Simulation summary

C5H5BO4 (P21/c), -1.2% biaxial strain in the (001) plane; GW (G0W0@r2SCAN); calculated E_gap: 5.23 eV
YHCl2 (P63/mmc), +1% [1-100] uniaxial strain; LDA (VWN); calculated E_gap: 3.83 eV
Ca2BO3F (R-3c); rMGGAC; calculated E_gap: 4.39 eV
Ga2RuHf6 (P-62m), under an applied pressure of 8 GPa; DFT (PBEsol); calculated E_gap: 0.00 eV
NiPdPt2Co2 (P4mm); DFT (PBEsol); calculated E_gap: 0.00 eV
Al3Ga2BAs6 (Cm), under biaxial strain of +1.2% in the (010) plane; r2SCAN meta-GGA; calculated E_gap: 0.77 eV
β-O, under biaxial strain of +1% in the (0001) plane; rVV10; calculated E_gap: 1.18 eV
Tl2ZnTi5 (I4/mmm); DFT-LDA; calculated E_gap: 0.00 eV
Al5CuAgPt (P3m1); HSE06 hybrid DFT; calculated E_gap: 0.00 eV
WNb2ZrSe8 (Pmm2), constrained to the VNb2WSe8 lattice; DFT-LDA; calculated E_gap: 0.00 eV
In2K3Br5 (I4/mmm); GW (G0W0@r2SCAN); calculated E_gap: 3.14 eV
Ne (P63/mmc); HSEsol; calculated E_gap: 14.82 eV [measured: Ne (solid, Fm-3m): band gap = 21.42 eV (exciton absorption spectrum)]
Mn2GeCl6 (C2/m), constrained to the Mn2GeBr6 lattice; r2SCAN meta-GGA; calculated E_gap: 3.34 eV
RbCuWO4 (I-4), +3% biaxial strain in the (001) plane, other dimensions held; DD-r2SCANH; calculated E_gap: 4.27 eV
HfV5 (Cmmm); HSE06 hybrid DFT; calculated E_gap: 0.00 eV
Ga7Ti (Fm-3m), under biaxial strain of +1% in the (001) plane, other dimensions fixed; DFT (PBEsol); calculated E_gap: 0.00 eV
Pt9CrSc2 (P4/mmm); LAK; calculated E_gap: 0.00 eV
W2C (P-31m), under biaxial strain of +1% in the (11-20) plane; DFT (PBEsol); calculated E_gap: 0.00 eV [measured: unstrained W2C (hexagonal): band gap = 0 eV (a metal, no gap)]
Cu4Zn2Pt (R3m); HSE06 hybrid DFT; calculated E_gap: 0.00 eV
ZrCaPI (R3m); sX-LDA; calculated E_gap: 0.00 eV
Co3Ni4 (R3), +4.5% shear strain between [1-100] and [0001]; WC; calculated E_gap: 0.00 eV
LaNi4Ga2Al (R-3m); HSE06 hybrid DFT; calculated E_gap: 0.00 eV
BiAg2PO6 (C2/m); MS2; calculated E_gap: 0.47 eV
In5RhSc (P4/mmm); DFT (PBEsol); calculated E_gap: 0.00 eV